gaseous ZrPh(OMe)3, name: trimethoxo(phenyl)zirconium / ωB97X-D3(BJ) / distance from the zirconium centre to a ligand carbon atom: 2.243 Å / distance from the zirconium centre to a ligand oxygen atom: 1.924 Å / min ∠C-Zr-O: 105 deg / widest C–Zr–O angle: 107 deg / smallest O–Zr–O bond angle: 112 deg / maximum O–Zr–O valence angle: 114 deg